Calculated properties

| compound | system | method | remark | result |
|---|---|---|---|---|
| normal Ge–Ge bond close to the interface between a nitrided GeO2 film and a (001)-oriented Ge substrate | 1.1 Å into the Ge from interface 2, total charge 0, reaction: among the atoms of Ge-Ge + HF, a step that breaks Ge-Ge and F-H and forms Ge-H, Ge-H and Ge-F | r²SCAN+rVV10 | one path at one site in one model; a more direct path may be much lower; not checked against measurements | forward energy barrier 1.70 eV; backward barrier 1.14 eV |
| V_O defect in the interface region of a-HfO2 on a-SiO2 | 1.5 Å into the amorphous SiO2 from interface 1, total charge 0, reaction: the O vacancy + H2 → 2 H on its cations | HSE06 hybrid DFT | one path at one site in one model; the H2 is bound to the site; not checked against measurements | forward energy barrier 0.15 eV; backward barrier 0.81 eV; energy of reaction (final minus initial state) -0.66 eV |
| near-interface regular Al–O bond, a-Al2O3 on a-In3GaZn2O8 | 2.8 Å into the amorphous Al2O3 from interface 2, total charge 0, reaction: Al-O + H2O → Al-OH + H-O | r2SCAN meta-GGA | one path at one site in one model; the bonds that change differ from those named; may include a change elsewhere in the stack; not checked against measurements | forward energy barrier 0.50 eV; backward barrier 0.17 eV; energy of reaction (final minus initial state) 0.33 eV |
| V_O defect in the interface region of a-SiO2 on a-InGaZnO4 | 6.3 Å into the amorphous InGaZnO4 from interface 2, total charge +2, reaction: H in the O vacancy + H on a nearby anion → the vacancy + H2 | HSE06 hybrid DFT | one path at one site in one model; the reactants have a lower arrangement; not checked against measurements | forward energy barrier 0.74 eV |
| an O vacancy near the interface of amorphous HfO2 on amorphous InGaZnO4 | 0.5 Å into the amorphous InGaZnO4 from interface 2, total charge 0, reaction: the O vacancy + H2 → 2 H on its cations | HISS | one path at one site in one model; the H2 is bound to the site; the reactants have a lower arrangement; not checked against measurements | forward energy barrier 0.08 eV; energy of reaction (final minus initial state) -0.86 eV |
| Si dangling bond back-bonded to three C atoms near the SiO2/4H-SiC(11-20) interface | 0.8 Å into the 4H-SiC from interface 1, total charge 0, reaction: Si• + H2 → Si-H + H | HSE06 hybrid DFT | one path at one site in one model; this method missed its lab check | forward energy barrier 0.70 eV; backward barrier 0.07 eV; energy of reaction (final minus initial state) 0.63 eV |
| regular Si-N bond near the interface of Si2N2O on Si(001) | 2.2 Å into the amorphous Si2N2O from interface 1, total charge 0, reaction: Si-N + HF → Si-F + H-N | RPBE | one path at one site in one model; the bonds that change differ from those named; may include a change elsewhere in the stack; more than one step, with one saddle converged; not checked against measurements | forward energy barrier 0.59 eV; backward barrier 2.12 eV |
| Si dangling-bond defect backed by Ge, O and Si, one each, near the interface of HfO2/SiO2 on Si0.5Ge0.5(001) strained to Si | 0.4 Å into the Si0.5Ge0.5 from interface 4, the lower (001) face of Si0.5Ge0.5 against SiO2, total charge +1, reaction: Si-H + H in a bond of the channel → bare Si + H2 | HISS | one path at one site in one model; the same calculation in HSE06 missed its lab check | forward energy barrier 1.37 eV; backward barrier 0.96 eV; energy of reaction (final minus initial state) 0.41 eV |